DFT results

At the N12 level, the Hf-Ru-Rh-Ga compound HfRuRhGa (F-43m) (biaxial ε∥ = +4.5%, (001) plane) shows a V/N of 16 Å3/atom. At the DFT-HSE06 level, ZnCdSi2P3As (P1) shows a V/N of 21 Å3/atom. According to DFT-r2SCAN, Be4 Cd1 S1 Se4 (I-4m2) has a V/N of 19 Å3/atom. According to r2SCAN+D4, CdZn4Se2Te3 (R3m) (+1% uniaxial strain along [1-100]) has a V/N of 27 Å3/atom. According to r2SCAN+rVV10, calcium copper boride (CaCuB) (P-6m2) has a V/N of 16 Å3/atom. At the MACE-MPA-0 (machine-learned potential) level, the Pd-Cu-Sn compound Pd2CuSn4 (R-3m) (biaxial ε∥ = +1.6%, (10-10) plane) shows a V/N of 22 Å3/atom. At the DFT-PBEsol level, the Au-Ag-Cu-Zn compound AuAgCuZn (F-43m) shows a V/N of 15 Å3/atom. According to DFT-PBEsol, In2Si2S3O3 (P1) (-1% uniaxial strain along [001]) has a V/N of 17 Å3/atom. According to AM05, tantalum chromium carbide (TaCrC) (P3m1) has a V/N of 12 Å3/atom. According to DFT-HSE06, copper bismuth selenide (CuBiSe2) (R3m) has a V/N of 29 Å3/atom. At the PET-MAD-S 1.6 (machine-learned potential) level, Al3 As2 In1 N2 (P3m1) shows a V/N of 17 Å3/atom. At the DFT (LDA) level, Ge3 Si1 (Pmma) shows a V/N of 21 Å3/atom.